Simulation summary

one additional Cl atom incorporated in an amorphous Ru70Ta30 matrix, in one cell, at the most stable site, with nearby atoms Ru 2.32, Ru 2.35, Ru 2.46, Ta 2.50, Ta 2.59, Ta 2.62 Å away
functional: r²SCAN
remark: a learned potential made the glass
Cl vibrational frequency (frozen host, lowest of three modes): 208 1/cm
median of the three chlorine vibration frequencies in the frozen-host approximation: 280 1/cm
chlorine vibrational wavenumber in the fixed host (highest of three modes): 307 1/cm